DFT results

formula & space group & functional & remark & softest optical mode frequency at q = 0 (negative if unstable) [cm⁻¹] \\
\hline
rhombohedral NaPSe$_2$ & R3m & PBEsol & doubtful & 102.2 \\
monoclinic Pd$_3$TeS$_3$Se$_2$ & Cm & rVV10 & - & 76.08 \\